Calculated properties

formula	symmetry	method	result
Zr5Ga2Sb	I4/mcm	DFT (r2SCAN)	minimum Ga–Ga interatomic distance 2.77 Å; Zr–Ga nearest-neighbor distance 2.82 Å; Zr–Sb nearest-neighbor distance 3.02 Å
BaYGaS$_4$ (barium yttrium gallium sulfide)	P2$_1$/m	r2SCAN+rVV10	Ga–S nearest-neighbor distance 2.23 Å; Y–S nearest-neighbor distance 2.72 Å; Ba–S nearest-neighbor distance 2.99 Å
C26H24Cl2CoN4O8	P-1	r2SCAN+rVV10	C–Cl nearest-neighbor distance 1.74 Å; Co–O nearest-neighbor distance 2.07 Å
MgZr$_2$Pd$_2$Zn$_2$ intermetallic	C2/m	DFT (r2SCAN)	minimum Zn–Zn interatomic distance 2.47 Å; Pd–Zn nearest-neighbor distance 2.57 Å; Mg–Zn nearest-neighbor distance 2.65 Å; Zr–Pd nearest-neighbor distance 2.78 Å
Li$_2$SrCdCl$_6$ (lithium strontium cadmium chloride)	C2/c	r2SCAN+rVV10	Li–Cl nearest-neighbor distance 2.34 Å; Cd–Cl nearest-neighbor distance 2.57 Å; Sr–Cl nearest-neighbor distance 2.82 Å
Y$_3$Fe$_2$Ni$_7$ intermetallic	R$\bar{3}$m	DFT (r2SCAN)	Fe–Ni nearest-neighbor distance 2.40 Å; minimum Ni–Ni interatomic distance 2.48 Å; Y–Ni nearest-neighbor distance 2.87 Å; Y–Fe nearest-neighbor distance 2.89 Å
CaInSnBi	Pmmm	r2SCAN+rVV10	Ca–Bi nearest-neighbor distance 3.32 Å; In–Sn nearest-neighbor distance 3.32 Å
Zr$_3$Au$_5$ intermetallic	P4/mmm	DFT (r2SCAN)	Zr–Au nearest-neighbor distance 2.90 Å